Calculated properties

With DFT-r2SCAN, we obtain for Ni3PtGa3Al in R3 a ΔHf of -0.52 eV/atom.
Calculations on Sr₇Co₁₆RhO₃₂ in Pm, no. 6 with r2SCAN+U yield a ΔHf of -1.64 eV/atom.
Calculations on ThCoH₂ in Cmcm, no. 63 with DFT-r2SCAN yield a density of 9.47 g/cm³, an energy above the lowest-energy combination of other phases of 39 meV atom⁻¹, an atomisation energy per atom of 4.21 eV/atom and a DOS at EF of 0.17 per eV per atom.
With DFT-r2SCAN, we obtain for the (210) Hf₃Ge surface in P4₂/n, no. 86 a surface energy σ of 2.02 J m-2.
With r2SCAN+U, we obtain for the (011̄5) BaLa₂O₄ surface in R3̄m, no. 166 an IP of 4.39 eV.
With the study of doping limits (r2SCAN, against HSE06's band edges), we obtain for BaNb₂O₄ in Pbcm, no. 57 an E_CBM − E_pin for n-type doping of 0.81 eV.
Calculations on Cs₅Ge₃ in C2, no. 5 with DFT-r2SCAN yield a volume per atom of 60.2 A^3/atom.
With DFT-r2SCAN, we obtain for the (202̄1) BaGa₄O₇ surface in P6₃/m, no. 176 a surface energy σ of 1.19 J m-2.
With DFT-HSE06, we obtain for CaYCrNbO6 in Pc a calculated smallest direct band-gap energy Eg,dir of 1.53 eV and a calculated band gap including spin-orbit coupling of 1.32 eV.
With DFT-r2SCAN, we obtain for CoSbTe in Pmn2₁, no. 31 a density of 8.16 g/cm³, an energy above the lowest-energy combination of other phases of -21 meV atom⁻¹, an atomisation energy per atom of 3.36 eV/atom and a DOS at EF of 0.22 per eV per atom. When CoSbTe (marcasite type, Pnnm) is measured, the density is 8.11 g/cm³ (298 K, X-ray density).
With DFT-r2SCAN, we obtain for the (010) Th₂TaVN₆ surface in P2₁/c, no. 14 a surface energy σ of 1.31 J m-2.
Calculations on Ge₇As₆ in C2/m, no. 12 with DFT-r2SCAN yield a volume per atom of 32.2 A^3/atom.